DFT results

formula	case	method	remark	intrinsic switching field from the maximum slope of the energy path, forward [MV/cm]	ideal coercive field from the steepest point of the switching energy profile, backward [MV/cm]
V,N-codoped polar orthorhombic HfO2 (Pca2₁) with V on 6.25% of cation sites and N on 3.12% of anion sites	zero stress, single Hf30V2O62N2 SQS, homogeneous polarization switching via the tetragonal phase	r²SCAN+rVV10	this method missed its lab check; real films switch at far lower fields	13.0	20.9